Simulation summary

Within DFT-PBEsol, PtSc6SeS [No. 174] is found to have a calculated electronic band gap of 0.00 eV.